Calculated properties

Pt5SbSc (space group P4/mmm); r2SCAN meta-GGA; a-axis lattice constant 4.021 Å; unit cell dimension c 7.486 Å; ρ_calc 15.67 g/cm³; ⟨dNN⟩ 2.722 Å; minimum first-shell coordination distance d_min of Sc 2.808 Å; longest Sc–neighbour distance in the first coordination sphere 2.843 Å
N5SiZr4 (space group R-3m); PET-OMAD-S (machine-learned potential); bulk modulus 245 GPa
Bi2Lu3P (space group P-3m1), (0001) biaxial strain, ε∥ = -2.25%, ε⊥ = 0; revTPSS; N(E) within ~0.2 eV of EF 0.241 states/eV per atom
BiCoSbY6 (space group P-6); PET-MAD-S 1.6 (machine-learned potential); cell volume per atom 27 Å^3/atom